Within SevenNet-l3i5 (machine-learned potential), Hf2WGa2 in P4/mbm is found to have a mean atomic volume of 18 Å^3/atom.
Within DFT-PBEsol, a film, in (11-20) orientation, of LiSn3BiTe5 (about 9 Å thick (on the ordered crystal's own axes), with Pb for the outermost Sn) is found to have an IP of 4.4 eV.